tetragonal Na₂Ti₂Sb₂O (I4/mmm) by LDA => spin moment of Ti 0.00 μB